DFT results

| formula | symmetry | theory | remark | result |
|---|---|---|---|---|
| palladium sulfate | No. 15 | r2SCAN + spin-orbit coupling | The undoped crystal's own electrons and holes change the coefficient by 10 μV/K or more up to 10¹⁸ per cm³ at 900 K, and the second set's often at heavier doping and lower temperature too. Those values hang on the gap, and on giving electrons and holes the same relaxation time. r2SCAN usually makes a gap too narrow. HSE06 gives these bands a gap of 3.15 eV; The holes are so heavy that they may hop rather than move in bands, which the calculation assumes | thermopower S (undoped, best-conducting direction, 900 K) -136 uV/K; Seebeck coefficient S of the undoped material at 900 K along the axis of second-highest conductivity -297 uV/K; undoped Seebeck coefficient along the third-best conducting direction at 900 K -583 uV/K |
| copper(I) sulfide | No. 96 | r2SCAN meta-GGA | - | largest squared electromechanical coupling factor for thickness-shear vibration 0.0 %; maximum e<sub>31</sub>,f of a clamped film 0.07 C/m²; energy-harvesting figure of merit FOM_max 0.04 GPa |